First-principles data

* Al2Ta3TiC2 (P3m1), neutral aluminum-on-tantalum antisite defect (site 1 of 3), simulation box of 32 atoms: TPSS density of states within about 0.4 eV of the Fermi energy 0.332 states/eV per atom
* LaTi2BiO6 (R32), N substituting for O (3-fold site), 1 in 18: r2SCAN density of states within about 0.4 eV of the Fermi energy 0.435 states/eV per atom